Calculated properties

Task: estimate the DFT (r2SCAN) result for YNiCuSn2 (I-4m2).
Answer: DOS at the Fermi level (SOC included) 0.39 per eV per atom